Q: What does MS-PBEl give for a neutral aluminum-on-gallium antisite (AlGa) (site 4 of 4) in InGa<sub>4</sub>Al<sub>2</sub>As<sub>7</sub> (indium gallium aluminum arsenide) (space group R3m) (42-atom cell, from the pure elements) (remark: doubtful: it includes the strain energy of another functional's geometry)?
A: The formation energy is -0.42 eV.

Task: estimate the r²SCAN result for the (010) surface of TiNb2Mo3 (space group Amm2) (6.8 Å film).
Answer: E<sub>surf</sub> 2.62 J m⁻²

Task: estimate the vdW-DF3-opt1 result for YAuBi2 (space group P4/mmm).
Answer: DOS near E<sub>F</sub> (about ±0.4 eV) 0.490 states/eV per atom

Task: estimate the PBEsol result for W<sub>2</sub>Co<sub>3</sub> intermetallic (space group Fdd2).
Answer: atomic volume 12.2 Å³/atom